When the reaction of HF with Ga(OH)₂(H₂O)–PH₂ (model compound for GaP) that cleaves the Ga–P linkage in aqueous solution (4 further explicit waters, etchant at 1 mol/L, a path on which the metal first binds the new group) is calculated with PBE0-D3(BJ)/SMD//B3LYP-D4 (remark: this method missed its lab check; includes the metal's uptake of water; the metal may hold too few waters), the Gibbs free energy of Int-1 referenced to reactants at infinite separation, bond whole, no new group besides water on the metal, T = 25 °C is 5.1 kJ mol⁻¹.
When the SiH₃-SiH₃ + NH₃ reaction in water (Si–Si cleavage, cluster model of Si) (3 further explicit waters, etchant at 1 mol/L, direct path with no adduct) is calculated with r2SCAN-D4/SMD//B3LYP-D4 (remark: this method missed its lab check), the Gibbs energy of the first intermediate relative to the separated reactants, with the bond broken and a new group on the center, 25 °C is 132.9 kJ mol⁻¹, the ΔG of the second intermediate vs. separated reactants (bond broken, new group bound to the center, 25 °C) is 111.9 kJ mol⁻¹ and the G(TS3, 2 H transfers) − ΣG(isolated reactants) at 25 °C is 100.5 kJ mol⁻¹.
We ran ωB97M-V/SMD//B3LYP-D4 on the aqueous cleavage of the Si-C bond of SiF3-CH2F (a cluster model of a low-k film, as made or after a plasma) by HF2⁻ (3 further explicit waters, etchant at 1 mol/L, associative path) (remark: this method missed its lab check) and found that its ΔG(INT1, adduct) at 25 °C relative to separated reactants is -29.0 kJ mol⁻¹, its ΔG_TS2 (Si-F bond forming + H transfer, T = 25 °C, relative to the free reactants) is -4.7 kJ mol⁻¹, its Gibbs free energy change from the separated reactants to the second intermediate, an adduct, at 25 °C is -17.2 kJ mol⁻¹, its Gibbs energy of the third transition state relative to the separated reactants (Si-C breaks and 2 H transfers, 25 °C) is 66.4 kJ/mol and its relative Gibbs energy of the post-reaction complex (25 °C, separated reactants as zero) is -162.2 kJ mol⁻¹.
We ran LC-ωPBE-D3(BJ)/SMD//B3LYP-D4 on the aqueous cleavage of the Si-Si bond of SiF3-SiH2F (a cluster model of silicon) by OH⁻ (3 further explicit waters, etchant at 1 mol/L, associative path) (remark: this method missed its lab check) and found that its ΔG(INT1, adduct) at 25 °C relative to separated reactants is -84.3 kJ mol⁻¹, its ΔG(TS2, Si–Si cleavage) vs. separated reactants at 25 °C is 11.4 kJ mol⁻¹, its ΔG of the second intermediate vs. separated reactants (bond broken, new group bound to the center, 25 °C) is -3.3 kJ mol⁻¹, its G(TS3, 2 H transfers) − ΣG(isolated reactants) at 25 °C is -1.0 kJ mol⁻¹ and its relative Gibbs energy of the post-reaction complex (25 °C, separated reactants as zero) is -190.0 kJ mol⁻¹.